DFT results

r²SCAN predicts that an O atom (neighbours Ga at 1.83 Å (which has 4 O), Ga at 1.85 Å (3 O), Zn at 2.09 Å (5 O); 3.67 Å from the defect) at an O vacancy (charge +1; the missing O was bonded to 1 In and 3 Ga; nearest metals Ga at 2.0 Å, Ga at 2.3 Å, Ga at 2.4 Å, In at 2.5 Å and Ga at 3.7 Å) in amorphous InGaZnO4 (remark: a learned potential made the glass; it may ionize in a larger cell; this form is never the stable one in HSE06) has a net s spin on the atom (in its PAW sphere) of 0.006 electrons and a net p spin on the atom (in its PAW sphere) of 0.041 electrons.
r²SCAN gives a Ga atom (neighbours O at 1.86, 1.86, 1.89 and 1.99 Å; nearest metal Ga at 3.05 Å; 3.23 Å from the defect) at an O vacancy (charge +1; the missing O was bonded to 3 Ga; nearest metals Ga at 1.6 Å, Ga at 1.9 Å, Ga at 2.1 Å, Zn at 3.2 Å and Ga at 3.2 Å) in amorphous GaZnO_x (Ga/Zn = 2/1) (remark: a learned potential made the glass; this form is never the stable one in HSE06) a net s spin on the atom (in its PAW sphere) of 0.003 electrons, a net p spin on the atom (in its PAW sphere) of 0.003 electrons and a net d spin on the atom (in its PAW sphere) of 0.001 electrons.
LAK on r²SCAN geometries gives a Zn atom (neighbours O at 1.97, 2.00, 2.04 and 2.05 Å; H at 2.11 Å; nearest metal Zn at 2.85 Å; 2.11 Å from the defect) at interstitial H (charge 0; as H on metal; nearest metals Zn at 1.6 Å, Zn at 2.1 Å, Zn at 2.8 Å, Zn at 3.2 Å and In at 3.3 Å) in amorphous multicomponent oxide with In, Ga and Zn cations in a mole ratio of 1:1:2 (remark: a learned potential made the glass; the structure isn't a minimum in HSE06; this form is never the stable one in HSE06) a net s spin on the atom (in its PAW sphere) of -0.005 electrons, a net p spin on the atom (in its PAW sphere) of -0.005 electrons and a net d spin on the atom (in its PAW sphere) of 0.022 electrons.
LAK on r²SCAN geometries gives an H atom (neighbours Zn at 1.71 Å (which has 4 O); nearest O at 2.17 and 2.43 Å) with the most spin in its sphere at an O vacancy holding two H (charge +1; as two H on metals; the missing O was bonded to 2 In and 1 Ga; nearest metals Ga at 1.7 Å, In at 2.1 Å, Zn at 3.1 Å, In at 3.3 Å and Zn at 3.3 Å) in amorphous In-Ga-Zn oxide (In:Ga:Zn = 5:1:6) (remark: a learned potential made the glass; the structure isn't a minimum in HSE06; this form is never the stable one in HSE06) a net s spin on the atom (in its PAW sphere) of 0.229 electrons.
HSE06 on r²SCAN geometries predicts that an In atom (neighbours O at 2.09, 2.12, 2.14, 2.19 and 2.23 Å; nearest metal Zn at 2.98 Å; 2.37 Å from the defect) at an O vacancy holding one H (charge 0; as H on metal; the missing O was bonded to 2 In and 2 Zn; nearest metals Zn at 2.0 Å, In at 2.1 Å, In at 2.4 Å, Zn at 3.0 Å and Zn at 3.1 Å) in amorphous InZnO_x (In/Zn = 1/3) (remark: a learned potential made the glass; this form is never the stable one in HSE06) has a net s spin on the atom (in its PAW sphere) of -0.001 electrons, a net p spin on the atom (in its PAW sphere) of -0.001 electrons and a net d spin on the atom (in its PAW sphere) of 0.000 electrons.
HSE06 on r²SCAN geometries gives an In atom (neighbours O at 2.06, 2.09, 2.14, 2.19, 2.34 and 2.45 Å; nearest metal Ga at 3.17 Å; 5.13 Å from the defect) at an O vacancy (charge +1; the missing O was bonded to 3 Ga; nearest metals Ga at 1.7 Å, Ga at 1.9 Å, Ga at 2.2 Å, Ga at 3.4 Å and Ga at 3.5 Å) in amorphous InGaO_x (In/Ga = 1/5) (remark: a learned potential made the glass; this form is never the stable one in HSE06) a net s spin on the atom (in its PAW sphere) of 0.003 electrons, a net p spin on the atom (in its PAW sphere) of 0.001 electrons and a net d spin on the atom (in its PAW sphere) of 0.000 electrons.
LAK on r²SCAN geometries gives a Zn atom (neighbours O at 1.98, 2.03, 2.07, 2.09 and 2.16 Å; nearest metal Ga at 2.92 Å; 4.75 Å from the defect) at an O vacancy holding one H (charge 0; as H on metal; the missing O was bonded to 2 Ga and 1 Zn; nearest metals Ga at 1.8 Å, Ga at 2.0 Å, Zn at 2.4 Å, Ga at 3.6 Å and Ga at 3.7 Å) in amorphous Ga-Zn oxide (Ga:Zn = 1:1) (remark: a learned potential made the glass; this form is never the stable one in HSE06) a net s spin on the atom (in its PAW sphere) of 0.002 electrons, a net p spin on the atom (in its PAW sphere) of 0.002 electrons and a net d spin on the atom (in its PAW sphere) of 0.003 electrons.
r²SCAN predicts that a Zn atom (neighbours O at 1.94, 1.96, 1.97 and 2.31 Å; H at 1.69 Å; nearest metal Zn at 3.10 Å; 1.69 Å from the defect) at interstitial H (charge 0; as H on metal; nearest metals Zn at 1.7 Å, Zn at 2.6 Å, Ga at 2.9 Å, Ga at 3.2 Å and Zn at 3.3 Å) in amorphous multicomponent oxide with In, Ga and Zn cations in a mole ratio of 1:2:1 (remark: a learned potential made the glass; the structure isn't a minimum in HSE06; this form is never the stable one in HSE06) has a net s spin on the atom (in its PAW sphere) of -0.002 electrons, a net p spin on the atom (in its PAW sphere) of 0.024 electrons and a net d spin on the atom (in its PAW sphere) of 0.068 electrons.
LAK on r²SCAN geometries gives an In atom (neighbours O at 2.02, 2.10, 2.20, 2.21 and 2.26 Å; nearest metal Ga at 3.16 Å; 2.41 Å from the defect) at an O vacancy (charge +1; the missing O was bonded to 3 In and 1 Ga; nearest metals Ga at 1.9 Å, In at 2.1 Å, In at 2.4 Å, In at 2.5 Å and In at 3.7 Å) in amorphous InGaO_x (In/Ga = 3/1) (remark: a learned potential made the glass; this form is never the stable one in HSE06) a net s spin on the atom (in its PAW sphere) of 0.001 electrons, a net p spin on the atom (in its PAW sphere) of -0.001 electrons and a net d spin on the atom (in its PAW sphere) of 0.002 electrons.
r²SCAN gives an O atom (neighbours Ga at 1.84 Å (which has 3 O), Ga at 1.88 Å (4 O), Ga at 2.01 Å (5 O); 3.0 Å from the defect) at an O vacancy (charge +1; the missing O was bonded to 3 Ga; nearest metals Ga at 2.0 Å, Ga at 2.1 Å, Ga at 2.4 Å, Ga at 2.8 Å and Ga at 3.3 Å) in amorphous InGaO_x (In/Ga = 1/2) (remark: a learned potential made the glass; this form is never the stable one in HSE06) a net s spin on the atom (in its PAW sphere) of 0.005 electrons and a net p spin on the atom (in its PAW sphere) of 0.039 electrons.
LAK on r²SCAN geometries gives an O atom (neighbours Ga at 1.81 Å (which has 4 O), Zn at 1.92 Å (4 O), Zn at 1.98 Å (5 O); 2.43 Å from the defect) at interstitial H (charge 0; as H on metal; nearest metals Zn at 1.7 Å, Zn at 1.8 Å, Ga at 2.9 Å, Ga at 3.0 Å and In at 3.1 Å) in amorphous In-Ga-Zn oxide (In:Ga:Zn = 1:4:1) (remark: a learned potential made the glass; the structure isn't a minimum in HSE06; this form is never the stable one in HSE06) a net s spin on the atom (in its PAW sphere) of 0.005 electrons and a net p spin on the atom (in its PAW sphere) of 0.116 electrons.
r²SCAN gives an In atom (neighbours O at 2.04, 2.09, 2.10, 2.19 and 2.28 Å; nearest metal Ga at 3.10 Å; 5.02 Å from the defect) at an O vacancy holding one H (charge 0; as H on metal; the missing O was bonded to 3 Ga; nearest metals Ga at 1.8 Å, Ga at 1.8 Å, Ga at 2.0 Å, Ga at 3.5 Å and Zn at 3.5 Å) in amorphous In-Ga-Zn oxide (In:Ga:Zn = 1:3:2) (remark: a learned potential made the glass; it may ionize in a larger cell; this form is never the stable one in HSE06) a net s spin on the atom (in its PAW sphere) of 0.007 electrons, a net p spin on the atom (in its PAW sphere) of 0.003 electrons and a net d spin on the atom (in its PAW sphere) of 0.001 electrons.